Calculated properties

Q: What does r²SCAN give for trigonal AuZn2YO4 in P-3m1?
A: The ρ_calc is 7.15 g/cm3, the formation energy ΔEcp relative to the most competing phases is 64 meV per atom and the cohesive energy (E_coh) is 4.74 eV atom⁻¹.

Task: estimate the r²SCAN result for tetragonal Ti2SrRa2O7 in I4/mmm.
Answer: ρ_calc 7.15 g/cm3, formation energy ΔEcp relative to the most competing phases 41 meV per atom and cohesive energy (E_coh) 6.09 eV atom⁻¹

Task: estimate the r²SCAN result for KLiMg11O10F4 in P-3m1.
Answer: ρ_calc 3.26 g/cm3, formation energy ΔEcp relative to the most competing phases 34 meV per atom and cohesive energy (E_coh) 5.04 eV atom⁻¹

Task: estimate the r²SCAN result for Hf8O15F2 in P-1.
Answer: ρ_calc 9.87 g/cm3, formation energy ΔEcp relative to the most competing phases 14 meV per atom and cohesive energy (E_coh) 7.63 eV atom⁻¹

Q: What does r²SCAN give for monoclinic tantalum(V) oxide (Ta2O5) in C2/m?
A: The ρ_calc is 7.59 g/cm3, the formation energy ΔEcp relative to the most competing phases is 13 meV per atom and the cohesive energy (E_coh) is 7.34 eV atom⁻¹.
As measured, Ta2O5 (phase not stated) has a cohesive energy of 7.16 eV per atom (atomization enthalpy at 298 K, from measured heats, thermochemical cycle). As measured, Ta2O5 (β, orthorhombic) has a density of 8.18 g/cm³.

Task: estimate the r²SCAN result for tetragonal RuLuLaBaSiO3 in P4/nmm.
Answer: ρ_calc 7.46 g/cm3, formation energy ΔEcp relative to the most competing phases 13 meV per atom, cohesive energy (E_coh) 6.33 eV atom⁻¹ and total density of states (TDOS) at EF 0.17 per eV per atom

Q: What does r²SCAN give for monoclinic CuPd3S in Cc?
A: The ρ_calc is 9.59 g/cm3, the formation energy ΔEcp relative to the most competing phases is 60 meV per atom, the cohesive energy (E_coh) is 4.02 eV atom⁻¹ and the total density of states (TDOS) at EF is 0.43 per eV per atom.

Q: What does r²SCAN give for tetragonal zinc carbodiimide (ZnCN2) in I-42d?
A: The ρ_calc is 3.35 g/cm3, the formation energy ΔEcp relative to the most competing phases is -131 meV per atom and the cohesive energy (E_coh) is 4.81 eV atom⁻¹.

Q: What does r²SCAN give for hexagonal Ga6Ti24Ge6O in P-62m (spin-unpolarized)?
A: The ρ_calc is 5.81 g/cm3, the cohesive energy (E_coh) is 4.81 eV atom⁻¹ and the total density of states (TDOS) at EF is 0.599 per eV per atom.

Task: estimate the r2SCAN+rVV10 result for sulvanite-type Cu3VTe4 in P-43m.
Answer: ρ_calc 6.25 g/cm3, formation energy ΔEcp relative to the most competing phases -26 meV per atom and cohesive energy (E_coh) 3.69 eV atom⁻¹

Q: What does r²SCAN give for FePtB in Cmcm?
A: The ρ_calc is 13.32 g/cm3, the formation energy ΔEcp relative to the most competing phases is 86 meV per atom, the cohesive energy (E_coh) is 5.72 eV atom⁻¹ and the total density of states (TDOS) at EF is 0.46 per eV per atom.

Task: estimate the GGA-PBEsol result for TiV2B4 in Immm.
Answer: ρ_calc 5.30 g/cm3, formation energy ΔEcp relative to the most competing phases 18 meV per atom and total density of states (TDOS) at EF 0.18 per eV per atom

Q: What does r²SCAN give for rhombohedral Mn8Sr5Ba4GeO27 in R-3m?
A: The ρ_calc is 5.59 g/cm3, the formation energy ΔEcp relative to the most competing phases is 52 meV per atom and the cohesive energy (E_coh) is 5.31 eV atom⁻¹.

Task: estimate the r2SCAN+rVV10 result for monoclinic selenious anhydride (SeO2) in Pm.
Answer: ρ_calc 3.93 g/cm3 and cohesive energy (E_coh) 3.50 eV atom⁻¹
Measurements on SeO2 (downeyite, P42/mbc) find a density of 4.161 g/cm³ (X-ray).

Task: estimate the r²SCAN result for monoclinic La5O2NS4 in C2/m.
Answer: ρ_calc 5.41 g/cm3, formation energy ΔEcp relative to the most competing phases 3 meV per atom and cohesive energy (E_coh) 6.30 eV atom⁻¹

Q: What does B3LYP give for hexagonal SnCa27C27Se8 in P-6m2?
A: The ρ_calc is 2.88 g/cm3.

Q: What does r²SCAN give for tetragonal HgAg2Pt2 in I4/mmm (spin-unpolarized)?
A: The ρ_calc is 15.84 g/cm3, the cohesive energy (E_coh) is 3.52 eV atom⁻¹ and the total density of states (TDOS) at EF is 0.32 per eV per atom.

Task: estimate the r²SCAN result for cubic elemental manganese (Mn) in I-43m.
Answer: ρ_calc 6.38 g/cm3, formation energy ΔEcp relative to the most competing phases 119 meV per atom, cohesive energy (E_coh) 3.11 eV atom⁻¹ and total density of states (TDOS) at EF 0.92 per eV per atom
In the lab, Mn (I-43m) shows a density of 7.43 g/cm³ (α, A12, 293 K) and a cohesive energy of 2.98 eV per atom.

Task: estimate the r2SCAN+rVV10 result for cubic Bi4TiBa4 in P-43n.
Answer: ρ_calc 6.31 g/cm3, formation energy ΔEcp relative to the most competing phases 5 meV per atom and cohesive energy (E_coh) 3.68 eV atom⁻¹

Q: What does r²SCAN give for orthorhombic AlZrSi in Cmcm?
A: The ρ_calc is 4.62 g/cm3, the formation energy ΔEcp relative to the most competing phases is 107 meV per atom, the cohesive energy (E_coh) is 5.21 eV atom⁻¹ and the total density of states (TDOS) at EF is 0.42 per eV per atom.

Task: estimate the r²SCAN result for orthorhombic BeZnS2 in Pmc21.
Answer: ρ_calc 3.41 g/cm3, formation energy ΔEcp relative to the most competing phases 26 meV per atom and cohesive energy (E_coh) 3.87 eV atom⁻¹

Task: estimate the r2SCAN+rVV10 result for Ti17N18 in P3m1.
Answer: ρ_calc 5.35 g/cm3, formation energy ΔEcp relative to the most competing phases 72 meV per atom, cohesive energy (E_coh) 6.77 eV atom⁻¹ and total density of states (TDOS) at EF 0.37 per eV per atom

Task: estimate the r²SCAN result for triclinic ordered MoSn15Ge7.5Si7.5Bi in P1.
Answer: ρ_calc 5.17 g/cm3, formation energy ΔEcp relative to the most competing phases 253 meV per atom and cohesive energy (E_coh) 3.57 eV atom⁻¹

Task: estimate the r2SCAN+rVV10 result for orthorhombic TaAgCs2Te4 in Fddd.
Answer: ρ_calc 5.50 g/cm3, formation energy ΔEcp relative to the most competing phases -16 meV per atom and cohesive energy (E_coh) 3.68 eV atom⁻¹